Computed values

compound & symmetry & case & method & remark & result \\
\hline
orthorhombic ordered Mg$_{0.5}$Zn$_{0.5}$O & Pmc2$_{1}$ & neutral point defect Zn$_\text{i}$, 32-atom cell, from the pure elements & r2SCAN & - & E$_{f}$ 4.38 eV \\
LaRh4In6 & I-42m & (001) surface, 14.9 Å film & PBEsol & - & work function φ 4.18 eV \\
orthorhombic Ga$_{3}$N$_{2}$P(100) surface & Imm2 & 10.2 Å film & r2SCAN & - & calculated band gap E$_{g}$ 1.83 eV \\
monoclinic SrFeO$_{2}$Cl & C2/m & neutral point defect H$_\text{i}$, 30-atom cell & r2SCAN & not the ground state & maximum atomic displacement in the host lattice 0.463 Å \\
hexagonal Sr$_{4}$Pd$_{5}$Zn$_{3}$ & P$\bar{6}$m2 & neutral point defect V$_\text{Zn}$ (site 1 of 2), 36-atom cell & r2SCAN+SOC & - & density of electronic states g(E) within roughly 0.4 eV on either side of the Fermi level 0.359 states/eV per atom \\
tetragonal Hf$_{2}$PdGe$_{2}$(100) surface & P4/mbm & 13.1 Å film & mBEEF & - & work function φ 3.65 eV \\
tetragonal CoPt(100) surface & P4/nmm & 10.7 Å film & MEAM (force field) & - & specific surface energy 2.22 J m⁻² \\
rhombohedral FePt$_{3}$Ni$_{3}$ & R3m & - & EAM (force field) & - & stiffness matrix element C44 53.32 GPa; Poisson's ratio (Voigt–Reuss–Hill average) 0.363; aggregate compressional wave velocity V$_{P}$ 4.101 km s⁻¹; polycrystalline shear wave velocity 1.904 km s⁻¹; Debye temperature Θ$_{D}$ from the average sound velocity 274.2 K \\
orthorhombic NpI$_{3}$ & Cmcm & 2D sheet, 2 layers & rVV10+SOC & - & IP 4.87 eV \\
tetragonal Sc$_{3}$ZnAl$_{2}$ & P4/mmm & - & LDA & - & density of electronic states g(E) within roughly 0.2 eV on either side of the Fermi level 0.546 states/eV per atom \\
Ca2AlSi & - & (010) film, about 11 Å thick (on the ordered crystal's own axes) & LDA & - & work function φ 2.67 eV \\
rhombohedral CaTaN$_{2}$(11$\bar{2}$0) surface & R$\bar{3}$m & 9.4 Å film & r2SCAN+SOC & - & density of electronic states g(E) within roughly 0.2 eV on either side of the Fermi level 0.232 states/eV per atom \\
cubic In$_{3}$Se$_{4}$ & P$\bar{4}$3m & - & PBEsol & - & density of electronic states g(E) within roughly 0.4 eV on either side of the Fermi level 0.371 states/eV per atom \\
hexagonal Ni$_{3}$Fe & P6$_{3}$/mmc & point defect Ru$_\text{Fe}$, 1 in 6 & PBEsol & - & a-axis lattice constant 4.959 Å; unit-cell parameter c 4.029 Å; mean dopant–neighbour distance over the 12 closest atoms 2.494 Å; relative change in volume per atom 1.177 % \\
monoclinic ordered GaP$_{0.5}$As$_{0.5}$ & P2$_{1}$/m & neutral point defect V$_\text{P}$, 32-atom cell, from the pure elements & r2SCAN & - & E$_{f}$ 2.52 eV \\
orthorhombic NaNiO$_{2}$(010) surface & Pmmn & 9.0 Å film & HSE06 & - & electron affinity 4.13 eV \\
monoclinic Cu$_{2}$I$_{3}$ & Cc & - & PBEsol & - & density of electronic states g(E) within roughly 0.2 eV on either side of the Fermi level 0.744 states/eV per atom \\
TaNb2Mo3 & Amm2 & - & PBEsol & - & density of electronic states g(E) within roughly 0.2 eV on either side of the Fermi level 0.632 states/eV per atom; polycrystalline shear modulus in the Voigt-Reuss-Hill approximation 88.35 GPa; E$_{VRH}$ 235.6 GPa; Poisson's ratio (Voigt–Reuss–Hill average) 0.333; aggregate compressional wave velocity V$_{P}$ 5.640 km s⁻¹; polycrystalline shear wave velocity 2.821 km s⁻¹ \\
orthorhombic BaAuGa$_{2}$(001) surface & Cmcm & 7.2 Å film & HSE06 & - & calculated band gap E$_{g}$ 0.00 eV \\
tetragonal KSb$_{4}$F$_{13}$ & I$\bar{4}$ & neutral point defect V$_\text{F}$ (site 3 of 4), 36-atom cell, from the pure elements & LDA & doubtful: it includes the strain energy of another functional's geometry & E$_{f}$ 4.66 eV \\
tetragonal Sr$_{4}$CaCdPNBi$_{2}$ & P4mm & - & SevenNet-l3i5 (machine-learned potential) & - & E$_{form}$ -0.80 eV per atom \\
tetragonal NiCu$_{3}$(100) surface & I4/mmm & 8.9 Å film & r2SCAN-L & - & work function φ 4.69 eV \\
hexagonal Hf$_{5}$MoN$_{6}$(10$\bar{1}$0) surface & P$\bar{6}$2m & 4.6 Å film & r2SCAN & - & ⟨d$_{NN}$⟩ 2.079 Å; z$_{max}$ − z$_{min}$ of the slab's atomic positions 2.958 Å; minimum distance between any two atoms 2.038 Å \\
Be4FeSi & F-43m & - & PBEsol & - & polycrystalline shear modulus in the Voigt-Reuss-Hill approximation 164.8 GPa; E$_{VRH}$ 379.9 GPa; stiffness matrix element C11 435.3 GPa; stiffness matrix element C12 55.85 GPa \\